Simulation summary

r2SCAN+SOC predicts that Ge incorporated on the Sb sublattice (Ge_{Sb}) (4-fold site) in Ni4IrCa2Sb3 (C222, #21) (substituted fraction x = 1/9) (remark: doubtful: it includes the strain energy of another functional's geometry) has a substitutional energy of 0.0 eV.

PET-OMat-S (machine-learned potential) predicts that Sr substituting for Bi in Bi2O2Te (I4/mmm) (1 in 10) has a substitutional energy of -3.9 eV.